Simulation summary

Calculations on a C vacancy with added 4 H near the interface of SiO2 on the polar faces of 4H-SiC (3.8 Å into the 4H-SiC from interface 1, the Si face, (0001), of 4H-SiC against SiO2) with TASK (remark: one site in one model; the same calculation in HSE06 missed its lab check) yield a +2/0 CTL referenced to the 4H-SiC VBM of 0.23 eV.

Calculations on an In atom (in C2H6In; bonded to 2 C, and to N and Ti of the surface) of the adsorbed product of the step InMe3 → InMe2* + Me* on TiN(100) (clean surface) (adsorbed at an areal density of 0.86/nm²) with PBEsol ΔSCF on r²SCAN+rVV10 geometries (remark: its lab check passed, but had no case like this; its calibration, in a metal, may not carry over; the product may have lower forms) yield an In 3d5/2 core-level binding energy relative to E$_F$ (calibrated against one experimental peak) of 443.67 eV.

With LDA, we obtain for Ta- and N-doped o-ZrO$_2$ (Pca2₁), Ta on 6.25% of cation sites and N on 3.12% of anion sites (stress-free cell, one SQS of composition Zr$_{30}$Ta$_2$O$_{62}$N$_2$, uniform +P to -P reversal, polar ↔ spacer layers) (remark: not checked against measurements) a total energy change on polarization reversal with the dopant configuration frozen of 12.5 meV per formula unit and a half the switched polarization along c of 57.4 μC/cm2.

With PBE0-D3(BJ)/SMD//B3LYP-D4, we obtain for water attack on the Si–O bond in Si(OH)$_3$–OGe(OH)$_3$, aided by NH$_3$, in aqueous solution, a cluster representing oxide on SiGe (extra explicit waters: 3, etchant: 1 M, mechanism: associative) (remark: this method missed its lab check; the change with temperature is unreliable) a per-bond log10 TST rate (rate in s⁻¹) for 1 M etchant at T = 80 °C of 3.2.

With LAK ΔSCF on r²SCAN geometries, we obtain for an O atom (neighbours Zn at 1.93 Å (which has 4 O), Zn at 1.95 Å (4 O), Zn at 1.99 Å (4 O), Zn at 2.04 Å (3 O); 2.34 Å from the defect) at an O vacancy holding one H (charge -1; as H on metal; the missing O was bonded to 1 In and 3 Zn; nearest metals Zn at 1.6 Å, Zn at 1.9 Å, In at 2.1 Å, Zn at 2.5 Å and Zn at 3.1 Å) in amorphous In-Zn oxide (In:Zn = 1:5) (remark: not checked against measurements; a learned potential made the glass; it may ionize in a larger cell; metals trap two of the electrons, and in HSE06 such forms are almost never as stable as charge +1; without the cell's charged background, about 0.2 eV higher per unit of positive charge) an O 1s chemical shift in binding energy, referenced to the average of all O sites in the defect-free film of -0.07 eV.

With transition-state theory with Eckart tunneling on PW6B95-D3(BJ)//ωB97X-D3(BJ), we obtain for the gas-phase protolysis MoO2BrF + HF → MoO2F2 + HBr (remark: the same calculation in ωB97M-V missed its lab check on rates) a base-10 logarithm of the limiting high-pressure rate constant k$_∞$ in cm³ molecule⁻¹ s⁻¹ at 100 °C of -20.1, a base-10 logarithm of the limiting high-pressure rate constant k$_∞$ in cm³ molecule⁻¹ s⁻¹ at 200 °C of -18.6, a base-10 logarithm of the limiting high-pressure rate constant k$_∞$ in cm³ molecule⁻¹ s⁻¹ at 300 °C of -17.6 and a base-10 logarithm of the limiting high-pressure rate constant k$_∞$ in cm³ molecule⁻¹ s⁻¹ at 400 °C of -16.9.

With HSE06, we obtain for an N dangling bond (backed by two Si and one Al) with added F near the interface of Si3N4 on the polar faces of Al0.25Ga0.75N (1.1 Å into the amorphous Si3N4 from interface 1, the metal face, (0001), of Al0.25Ga0.75N against Si3N4) (remark: one site in one model; the carrier is trapped on other atoms nearby; the site was built around H, so may be tight; a lower structure may be missing; a nearby site is lower; a lower state of another sort isn't counted; not checked against measurements) a binding energy E$_b$ referenced to an isolated F atom, positive for a bound state, with the defect charge unchanged at 0 of 1.74 eV and a F binding energy E$_b$ (free-atom reference, E$_F$ at the Al$_{0.25}$Ga$_{0.75}$N VBM, positive = bound) of 1.74 eV.

Calculations on an isolated Ta adatom at the A step of stepped Os(0001) (square microfacet) with transition-state theory on PBEsol with r²SCAN+rVV10's prefactor (remark: the same calculation in r2SCAN+rVV10 missed its lab check on barriers; the prefactor is assumed, and may be tenfold off) yield an interlayer mass-transport rate per path, exchange mechanism, downward, at 25 °C of 0.00038 s⁻¹, an interlayer mass-transport rate per path, exchange mechanism, downward, at 100 °C of 0.56 s⁻¹, an interlayer mass-transport rate per path, exchange mechanism, downward, at 250 °C of 2300 s⁻¹ and an interlayer mass-transport rate per path, exchange mechanism, downward, at 400 °C of 230000 s⁻¹.